Calculated properties

VPtSi (F-43m), keeping the VRuSi lattice
functional: PBE
total magnetic moment per atom: 0.32 Bohr magnetons per atom

MnCoNi₆ (P4/mmm), +2% axial strain along [001] at fixed cross-section
functional: PBEsol
total magnetic moment per atom: 1.09 Bohr magnetons per atom

CoNiCu (I4mm)
functional: PBEsol
total magnetic moment per atom: 0.73 Bohr magnetons per atom

FeO (P4₂/mmc)
functional: LDA
remark: not the ground state
total magnetic moment per atom: 1.08 Bohr magnetons per atom

BaTi₂Sb₂S (P4/mmm)
functional: PBE
total magnetic moment per atom: 0.27 Bohr magnetons per atom

Ni
functional: r²SCAN
total magnetic moment per atom: 0.72 Bohr magnetons per atom
lab value: saturation moment per atom 0.6 μB (fcc)

LiFeF₃ (Cmc2₁), (001) in-plane biaxial strain of +2.4%
functional: PBEsol
total magnetic moment per atom: 0.00 Bohr magnetons per atom

MnO₂ (Pnnm)
functional: LDA
total magnetic moment per atom: 0.00 Bohr magnetons per atom

MgFeO₂ (P4/mmm)
functional: PBEsol
total magnetic moment per atom: 0.68 Bohr magnetons per atom

Mn₂SeTe (P-6m2), (11-20) in-plane biaxial strain of +1%
functional: r²SCAN
total magnetic moment per atom: 0.00 Bohr magnetons per atom

BaCuCoAs₂ (F222)
functional: LDA
total magnetic moment per atom: 0.00 Bohr magnetons per atom

SrCo₂Nb₂O₉ (Cmc2₁)
functional: r²SCAN
total magnetic moment per atom: 0.00 Bohr magnetons per atom

Fe₃Ge (Pm-3m)
functional: PW91
total magnetic moment per atom: 1.55 Bohr magnetons per atom
lab value: saturation moment per atom 1.65 μB (cubic)

Cu₂NiAl (Fm-3m), keeping the Cu₂NiSn lattice
functional: r²SCAN+rVV10
total magnetic moment per atom: 0.00 Bohr magnetons per atom

SmMn₂Si₂ (I4/mmm), (001) in-plane biaxial strain of -3%
functional: PBEsol
total magnetic moment per atom: 1.75 Bohr magnetons per atom

VSeO₄ (P2₁/c)
functional: r²SCAN
total magnetic moment per atom: 0.17 Bohr magnetons per atom